Calculated properties

Sc2Mo2Cr7Co [Pm] (large pair separation) was studied in r²SCAN, where its shortest Co–Co distance equals 4.816 Å.
Nb12Al13Co [P2/m] (far pair) was studied in r²SCAN, where its shortest Co–Co distance equals 5.162 Å.